Simulation summary

## otherwise H-covered Si(110), band of the antisymmetric Si-Cl stretch of Cl bonded to Si (one mode per cell) at the reacting site after the step SiHCl3(g) → SiHCl2* + Cl* (at two bonded surface atoms (bare Ge and bare Ge)), 1.3 nm² cell
rev-vdW-DF2 results
remark: not checked against measurements; the product may have lower forms
infrared intensity (per cell, field normal to the surface): 0.2 km/mol

## β-Si3N4(10-10) with NH2 and NH coverages of 4.5 and 4.5 nm⁻², band of the scissor of NH2 bonded to Si (2 modes per cell) at the reacting site before the step N-H* + SiMe3(NMe2) → N-SiMe3* + HNMe2, 1.3 nm² supercell
HSE06-D3(BJ) results
remark: not checked against measurements
infrared intensity (per cell, field normal to the surface): 42 km/mol

## amorphous SiO2 with 4.1 OH/nm², band of the antisymmetric deformation of CH3 bonded to C (3 modes per cell) at the reacting site before the step O-H* + (O)2Hf(NEtMe)2* → (O)3Hf(NEtMe)* + HNEtMe (earlier: Hf(NEtMe)4 binds at O-H and loses NEtMe as HNEtMe, then the grafted group loses NEtMe as HNEtMe to another O-H), 1.5 nm² supercell
PBEsol results
remark: not checked against measurements; one small patch, and a learned potential made the glass
infrared intensity (per cell, field normal to the surface): 2.1 km/mol

## amorphous InGaZnO4 with 6.9 OH/nm², band of the symmetric C-H stretch of CH3 bonded to Si (the lower in wavenumber of 2 such; one mode per cell) at the reacting site after the step O-H* + O-SiMe2(NMe2)* → (O)2SiMe2* + HNMe2 (earlier: SiMe2(NMe2)2 binds at O-H and loses NMe2 as HNMe2), 1.2 nm² supercell
PBEsol results
remark: not checked against measurements; one small patch, and a learned potential made the glass; the product may have lower forms; rough, from few k-points
infrared intensity (per cell, summed over both in-plane directions): 21 km/mol

## bare Mo(110) surface, band of the symmetric N-C stretch of CH3 bonded to N (one mode per cell) at the reacting site after the step SiMe3(NMe2) → SiMe3* + NMe2*, 1.1 nm² supercell
r2SCAN+rVV10 results
remark: not checked against measurements; the product may have lower forms
infrared intensity (per cell, field normal to the surface): 6.9 km/mol

## Ru(0001) with a (2×2) O adlayer at quarter-monolayer coverage in hcp hollows, band of the skeletal bend at C bonded to three C, Pt and Ru (mixed with the C-C stretch of CH2 bonded to C and Ru; rock of CH2 bonded to C and Ru; the highest in wavenumber of 4 such; one mode per cell) at the reacting site after the step Pt(MeCp)Me3 → C9H15Pt* + H* (Pt(MeCp)Me3 dissociates at a C-H bond of the ring's methyl), 1.0 nm² supercell
rev-vdW-DF2 results
remark: not checked against measurements; the product may have lower forms
infrared intensity (per cell, field normal to the surface): 1.8 km/mol

## AlN(10-10) with all Al on-top sites singly occupied by NH2 and all N on-top sites by H, band of the bend of NH bonded to Al and Hf (mixed with the Al-N stretch of NH2 bonded to Al; the lower in wavenumber of 2 such; one mode per cell) at the reacting site after the step N-H* + HfCl4 → N-HfCl3* + HCl, 0.9 nm² supercell
HSE06-D3(BJ) results
remark: not checked against measurements; this method's intensities are noisy here, and weak ones by twofold or more; the product may have lower forms
infrared intensity (per cell, field normal to the surface): 11 km/mol

## bare Ir(111) surface, band of the antisymmetric deformation of CH3 bonded to C (2 modes per cell) at the reacting site before the step Et* + H* → C2H6 (earlier: C2H6 dissociates at a bond to H), 1.0 nm² supercell
rev-vdW-DF2 results
remark: not checked against measurements
infrared intensity (per cell, field normal to the surface): 2.6 km/mol